Crystal, Symmetry, Case, Theory, Volume [Å³/atom]
AuYBa₂O₆, Fm-3m, -, DFT-LDA, 14
Ga₃P₂As, P3m1, "biaxial ε∥ = +3%, (0001) plane", GFN1-xTB (tight binding), 24